First-principles data

formula & symmetry & case & functional & remark & result \\
\hline
cubic aluminium & Fm-3m, No. 225 & Fe substituting for Al at an intrinsic stacking fault (ISF) on (111) & DFT (r2SCAN) & - & d_min(Fe–X) at the site nearest the fault plane, X = any neighboring atom 2.771 Å; distance between Fe and its closest neighboring atom, far from the fault 2.756 Å; V_rel (far from the fault) -7.3 Å³ \\
protonolysis reaction TiF4(g) + HCl(g) → TiClF3(g) + HF(g) & - & - & CCSD(T)//ωB97X-D3(BJ) & the same calculation in ωB97M-V missed its lab check on activation energies; its basis overbinds saddles with such heavy atoms, so the barrier is probably too low & enthalpy of the singlet transition state relative to the separated reactants at 298 K 47.9 kJ/mol \\
periclase (magnesium monoxide) & - & P in an interstitial position (P_i) & hybrid DFT (HSE06) & a lower state may be missing; the guest may have taken a host atom's site; the host's gap may be too narrow; this method missed its lab check & (1−/3−) CTL above the VBM 5.92 eV; (1−/3−) CTL below the CBM 0.62 eV \\
a-Si3N4 & - & one Ar atom & PBE0-D3(BJ) on r2SCAN+rVV10 geometries & not checked against measurements; a learned potential made the glass; in some cells a lower path may be missing, or the gas only turns or shifts at the saddle, or counted from a lower form of the glass & median activation energy of permeability for 5 model cells (peak of the lowest-barrier path across the glass, gas-phase reference) 7.00 eV; energy barrier for diffusion along the easiest path through the glass (highest point minus lowest-energy site, median of 5 supercells) 5.95 eV \\
gallium monoarsenide & F-43m, No. 216 & ordered alloy with C substituting for 1 of 8 Ga atoms, neutral Ga7CAs8 cell of symmetry F-43m, in tension along [111], other stresses relaxed & DFT (r2SCAN) & run without spin, though a magnetic state lies lower at the highest stress & volume change at 1% tensile strain 0.6 %; volume change at 2.5% tensile strain 1.4 %; volume change at 5% tensile strain 2.8 %; volume change at 6.2% tensile strain 3.6 %; volume change at 7.5% tensile strain 4.3 %; volume change at 10% tensile strain 6.1 % \\
HfO2 (polar orthorhombic, No. 29) doped with La and Ta on 3.12% and 3.12% of the cation sites respectively & - & stress-free, one quasi-random Hf30LaTaO64 cell, uniform polarization reversal with the polar and spacer layers swapping roles & HSE06 on r2SCAN+rVV10 geometries & not checked against measurements; may be too low, as this method's own top may lie elsewhere; another path to the same state is lower & energy barrier for polarization reversal 36.9 meV per formula unit \\
gaseous HOI & - & name: hypoiodous acid & binary-encounter-Bethe (BEB) theory on Hartree-Fock orbitals with an ωB97M-V threshold & not checked against measurements & total electron ionization cross section at 70 eV 6.72 Å²; total electron ionization cross section at 100 eV 6.40 Å²; total electron ionization cross section at 200 eV 4.94 Å²; total electron ionization cross section at 500 eV 2.85 Å²; total electron ionization cross section at 1000 eV 1.72 Å² \\
wurtzite Zn0.67Mg0.33O:Zr with 4.17% cation-site substitution and 4.17% of cation sites vacant for charge compensation & - & stress-free, one quasi-random Zn28Mg16Zr2O48 cell, single domain & r2SCAN+rVV10 & not checked against measurements & e33 1.79 C m⁻²; e31 -0.50 C m⁻²; e15 -0.38 C m⁻²; e31,f piezoelectric coefficient of a substrate-clamped film -2.01 C m⁻² \\
intermediate in the aqueous oxidation of the Si-Si bond of Si(SiH3)F2-SiH3 (a cluster model of silicon) by HOCl & - & 3 further explicit waters, etchant at 1 mol/L, multistep oxidation; at this point: adduct & ωB97M-V/SMD//B3LYP-D4 & - & bond order (Wiberg) of the Si–Si linkage to the departing fragment 0.88; IAO charge on the central Si atom 1.16 e; IAO-derived partial atomic charge on the Si being displaced 0.32 e; Si-O Wiberg bond order (new bond) 0.46 \\
adatom of nitrogen on the NiSi(111) surface terminated by a mixed nickel–silicon layer & - & axes b < a < c, 1.3 N atoms/nm², most stable site & rev-vdW-DF2 & - & frozen-host frequency of the lowest-lying of the three vibrational modes of the nitrogen atom 435 cm⁻¹; median of the three nitrogen vibration frequencies in the rigid-lattice approximation 511 cm⁻¹; vibrational wavenumber of N in the frozen host (highest of its three modes) 579 cm⁻¹ \\
gaseous TeI4⁺ & - & doublet, rearranged, cation of: tellurium tetraiodide & ωB97X-D3(BJ) & - & ZPVE 0.062 eV; smallest harmonic wavenumber 11 cm⁻¹; max. harmonic vib. freq. 251 cm⁻¹ \\
isolated neutral Ne–Rb atom pair & - & lowest electronic state found, relative to the separate atoms & scalar-relativistic MP2 & not checked against measurements & V(r = 3 Å) 0.087 eV \\